With a mean-field microkinetic model on optB88-vdW//rev-vdW-DF2 (worse than guessing on published processes), we obtain for Mo(110) surface under thermal ALD of Mo with MoOCl3, HI and H2 supplied in turn (doses: 10 Pa for 2 s then 100 Pa for 10 s then 100 Pa for 10 s, with 5 s purges) (remark: this model missed its lab check; saturation is unsure, as dense layers rebuild the surface; self-limited growth; growth that counts as self-limited may still rise with the dose) a net Mo growth per cycle (300 °C) of 0.50 atoms/nm² and a net Mo growth per cycle (400 °C) of 0.51 atoms/nm².